Computed values

When As3Ca3Y (P2_13, cubic) is calculated with DFT (r2SCAN), the heat capacity per unit mass at constant volume and 298 K is 0.383 J/g·K. We ran DFT (r2SCAN) on AgPSr (P6_3/mmc, hexagonal) and found that its heat capacity per unit mass at constant volume and 298 K is 0.315 J/g·K. We ran DFT (r2SCAN) on kesterite-type Cu2GeSe4Zn and found that its heat capacity per unit mass at constant volume and 298 K is 0.326 J/g·K. We ran r2SCAN+rVV10 on Na6CaI8 (Fm-3m) and found that its heat capacity per unit mass at constant volume and 298 K is 0.307 J/g·K. We ran r2SCAN+U on Mn2O8Ti3 (C2/m, monoclinic) and found that its heat capacity per unit mass at constant volume and 298 K is 0.645 J/g·K. When LiScPdGe (F-43m) is calculated with DFT (r2SCAN), the heat capacity per unit mass at constant volume and 298 K is 0.389 J/g·K. We ran r2SCAN+U on SrCo2F6 (P-31m) and found that its heat capacity per unit mass at constant volume and 298 K is 0.614 J/g·K. When NaN3 (C2/m) is calculated with DFT (r2SCAN), the heat capacity per unit mass at constant volume and 298 K is 1.09 J/g·K. When MgCoP4O12 (C2/c) is calculated with r2SCAN+U, the heat capacity per unit mass at constant volume and 298 K is 0.705 J/g·K. We ran r2SCAN+rVV10 on ordered Mg0.75Cd0.25Te (P-43m, cubic) and found that its heat capacity per unit mass at constant volume and 298 K is 0.272 J/g·K. We ran r2SCAN+rVV10 on 1T-HfSe2 (P-3m1) and found that its heat capacity per unit mass at constant volume and 298 K is 0.213 J/g·K. We ran DFT (r2SCAN) on O6PuSe2 (P2_1/c, monoclinic) and found that its heat capacity per unit mass at constant volume and 298 K is 0.347 J/g·K.